DFT results

initially bare Si(100), with buckled dimers (p(2×2)), then modified (added Cl: 8.5 per nm²), recoil ejection of SiCl3 from the surface, kick along the outward normal to the group SiCl3 as a whole, which has 1 Si-Si bond to the surface and whose Si lies 1.35 Å below the highest atom, 1.18 nm² cell at 0 K by PBEsol on r2SCAN geometries (remark: the same calculation in r2SCAN missed its lab check on differences between elements' cohesive energies) -> energy cost of removing a neutral SiCl<sub>3</sub> group with both fragment and surface held rigid 2.72 eV